DFT results

[DFT-r2SCAN] orthorhombic Sc6Fe2Pt (space group Immm): formation enthalpy = -0.3 eV per atom
[r2SCAN+rVV10] GaBrCl (space group C2/m): formation enthalpy = -1.0 eV per atom
[r2SCAN+rVV10] AgAu2Te4 (space group I41/a): formation enthalpy = 0.0 eV per atom
[DFT-r2SCAN] orthorhombic Mn4GeP (space group Pnma): formation enthalpy = -0.4 eV per atom
[DFT-r2SCAN] tetragonal Sc6MgSn (space group P4/mmm): formation enthalpy = -0.2 eV per atom
[DFT-r2SCAN] Sr7Ca (space group P-6m2): formation enthalpy = 0.0 eV per atom
[DFT-r2SCAN] orthorhombic PdCu2Au2 (space group Cmc2_1): formation enthalpy = -0.1 eV per atom
[DFT-r2SCAN] La2In8Ga (space group P4/mmm): formation enthalpy = -0.4 eV per atom